Calculated properties

a-InGaZnO₄ obtained at a quenching rate of 270 K ps⁻¹, Zn atom (bonded to 4 O; 3.28 Å from the defect) at an O vacancy (charge 0; the missing O was bonded to 1 In and 2 Ga; nearest metals Ga at 1.7 Å, In at 2.0 Å, Ga at 2.1 Å, Ga at 3.0 Å and Zn at 3.3 Å)
functional: DFT-r2SCAN
remark: such values missed their lab check; a learned potential made the glass
electric quadrupole interaction constant C_Q(⁶⁷Zn): 28.2 MHz
EFG asymmetry parameter η: 0.47